With r2SCAN+rVV10//rev-vdW-DF2, we obtain for N2 adsorbed on Mo(110) precovered with 1.1 PhMe per nm² (simulation cell of 1.75 nm² in the surface plane) (remark: the same calculation in rev-vdW-DF2 missed its lab check on clean surfaces; the clean surface's cell may differ in width) a change in E_ads with respect to the pristine surface (positive = less strongly bound) of -0.03 eV. With optB88-vdW//rev-vdW-DF2, we obtain for SiH2I on δ-Ni2Si(100) in the b < a < c setting, Ni-terminated, precovered with PF3 (2.9 nm⁻²) (simulation cell of 1.05 nm² in the surface plane) (remark: the same calculation in rev-vdW-DF2 missed its lab check on clean surfaces; the layer rearranges into a higher form than its reference, and a lower one may exist; a pose with a barely broken bond is lower; an adsorbed state may be short-lived) a change in E_ads with respect to the pristine surface (positive = less strongly bound) of 0.24 eV. Calculations on N atom on Ru(0001) precovered with 3.1 N,N′-dimethylacetamidinate (Me-amd) groups per nm² (1.59 nm² cell, Me-amd: N,N'-dimethylacetamidinate) with optB88-vdW//rev-vdW-DF2 (remark: the same calculation in rev-vdW-DF2 missed its lab check on clean surfaces; the clean surface's cell may differ in width) yield a change in E_ads with respect to the pristine surface (positive = less strongly bound) of 0.09 eV. With rev-vdW-DF2, we obtain for WO2 adsorbed on Si-terminated tetragonal WSi2(112) precovered with 12.9 O per nm² (1.24 nm² cell) (remark: this method missed its lab check on clean surfaces; the surface itself rearranges; the layer rearranges into a higher form than its reference, and a lower one may exist; may include a further rebuilding of the surface; the clean surface was searched harder than the layer) a change in E_ads with respect to the pristine surface (positive = less strongly bound) of 1.61 eV.